DFT results

| Crystal | Symmetry | Functional | Result |
|---|---|---|---|
| Ba5Ir2O9 | P321 | HSE | calculated lowest direct bandgap 1.53 eV; calculated E_gap with SO coupling 1.54 eV; calculated lowest direct bandgap including spin-orbit interaction 1.54 eV |
| NH4C2HO4 | P21/c | r2SCAN+rVV10 | average Bader volume of C 5.1 Å³; average Bader volume of H 2.3 Å³; average Bader volume of O 16.5 Å³; average Bader volume of N 15.5 Å³ |
| ErFeB4 | Pbam | r²SCAN | mean atoms-in-molecules (AIM) charge on Er 1.71 e; mean atoms-in-molecules (AIM) charge on Fe 0.47 e; mean atoms-in-molecules (AIM) charge on B -0.55 e |
| Heusler YbAu2In | - | r²SCAN | N(EF) with SOC 1.22 per eV per atom |
| SrAgP | I41md | r²SCAN | energy above hull (E_hull) 61 meV/atom; E_coh 3.51 eV/atom; mass per unit volume 5.29 g/cm3 |
| CrSbSe | P213 | r²SCAN | ratio of bulk modulus to shear modulus 1.50; speed of sound (longitudinal) 4.70 km/s; sound velocity vT (shear mode) 2.79 km/s; Debye-averaged speed of sound 3.09 km/s; θD 329 K; minimum lattice contribution to the thermal conductivity 0.73 W/m-K |
| NiPdO | P4/mmm | r²SCAN | nickel 3d density of states at the Fermi energy per eV per nickel atom 0.40; palladium 4d density of states at the Fermi energy per eV per palladium atom 0.56; oxygen 2p density of states at the Fermi energy per eV per oxygen atom 0.11 |
| La12InSn3 | P4/mmm | r²SCAN | bare plasma frequency ωpl 3.29 eV; Fermi velocity vF (rms) 3.38 ×10⁵ m/s; λ × ρ0 16.5 ×10⁻¹⁶ Ω m²; lowest free-carrier plasma energy 3.19 eV; largest intraband plasma frequency 3.35 eV; ρ × λ (best axis) 16.0 ×10⁻¹⁶ Ω m² |
| Pd15PtZn4 | P4/mmm | r²SCAN | bare plasma frequency ωpl 4.52 eV; Fermi velocity vF (rms) 3.05 ×10⁵ m/s; λ × ρ0 8.90 ×10⁻¹⁶ Ω m²; lowest free-carrier plasma energy 4.04 eV; largest intraband plasma frequency 4.74 eV; ρ × λ (best axis) 8.38 ×10⁻¹⁶ Ω m² |
| TlCuPuBr5 | C2/c | r2SCAN+U | mean atomic volume 34.5 Å³ per atom |
| C10H26IKN2O6 | P-1 | r2SCAN+rVV10 | per-atom electron population of the occupied N(2p) states 2.4; centroid of the occupied N 2p PDOS (E_VBM = 0) -6.40 eV; per-atom electron population of the occupied H(1s) states 0.6; centroid of the occupied H 1s PDOS (E_VBM = 0) -5.67 eV; per-atom electron population of the occupied I(5p) states 5.7; centroid of the occupied I 5p PDOS (E_VBM = 0) -0.09 eV |
| AlTaO4 | Cmmm | r²SCAN | Ta NQCC (absolute value) 1574 MHz; max. NQR freq. (Ta) 320 MHz |
| Pd6Pt2Au3 | P-1 | r²SCAN | average Bader volume of Pd 14.7 Å³; average Bader volume of Pt 17.0 Å³; average Bader volume of Au 16.7 Å³ |
| C18H14OS2 | P-1 | r2SCAN+rVV10 | E_form -0.02 eV/atom |
| Ni6SnSi | P4/mmm | r²SCAN | imaginary part of the interband dielectric function at 3 eV 8.4; imaginary part of the interband dielectric function at 5 eV 8.0 |
| Na3EuF7 | Cm | r2SCAN shifted to the HSE06 gap | static index of refraction (electronic only) 1.86; electronic part of the relative permittivity (εel) 3.47; refractive index at 589 nm 1.16; optical birefringence (λ → ∞) 0.321; Δn(589 nm) 0.218; direct absorption edge (α = 1 μm⁻¹) 1.38 eV |